thermal ALD of Cu on Cu(111) from Cu(hfac)2, then H2, doses: 10 Pa for 2 s then 100 Pa for 10 s, with 5 s purges, hfac: hexafluoroacetylacetonate by a mean-field microkinetic model on r2SCAN+rVV10//rev-vdW-DF2 (worse than guessing on published processes) (remark: this model missed its lab check; the precursor already loosens a ligand as it lands; the model has no sink for the precursor's carbon, so any that stays limits growth; self-limited growth) -> net Cu growth per cycle (100 °C) 0.19 atoms/nm², net Cu growth per cycle (200 °C) 1.1 atoms/nm², net Cu growth per cycle (400 °C) 0.91 atoms/nm²